Calculated properties

## DyNi4Cd [F-43m, No. 216], indium replacing cadmium, 1/4 substitution
PET-OMat-S (machine-learned potential) results
remark: not the ground state
substitution energy: -0.3 eV

## Ga7BAs4Sb4 [Amm2, No. 38], zinc replacing gallium (site 3 of 5), 1/14 substitution
PBEsol results
substitution energy: 0.3 eV

## Ta2NbWS8 [Pmm2, No. 25], arsenic replacing sulfur (site 4 of 4), 1/32 substitution
PET-OMat-S (machine-learned potential) results
remark: doubtful: it includes the strain energy of another functional's geometry
substitution energy: 2.2 eV

## Hf2VN3 [P-3m1], W substituting for V, 1 in 4
PET-OMAD-S (machine-learned potential) results
substitution energy: 2.1 eV

## SrAcO2I [I4mm, No. 107], bromine replacing iodine, 1/5 substitution
SevenNet-0 (machine-learned potential) results
substitution energy: -0.4 eV

## Sc4Pd2NiZn [R-3m, No. 166], cadmium replacing zinc, 1/4 substitution
r²SCAN+SOC results
substitution energy: 0.3 eV

## ordered Ge0.0625Si0.9375 [R3, No. 146], antimony replacing silicon (site 5 of 7), 1/30 substitution
LDA results
remark: doubtful: it includes the strain energy of another functional's geometry
substitution energy: 0.6 eV

## Y2IrGa3 [P63/mmc], Ge substituting for Ga, 1 in 18
r²SCAN results
substitution energy: 0.5 eV

## NiC4N6 [P42/mnm, No. 136], gallium replacing nickel, 1/4 substitution
r²SCAN results
substitution energy: 0.4 eV

## Zn2SiO4-V, silver replacing zinc (site 2 of 3), 1/8 substitution
r²SCAN+rVV10 results
substitution energy: 3.9 eV

## LaYRu4 [F-43m, No. 216], platinum replacing ruthenium, 1/16 substitution
PET-OMat-S (machine-learned potential) results
substitution energy: -1.6 eV

## Pt3Ag5 [R-3m, No. 166], cadmium replacing silver (site 1 of 3), 1/20 substitution
HSE06 results
substitution energy: -0.6 eV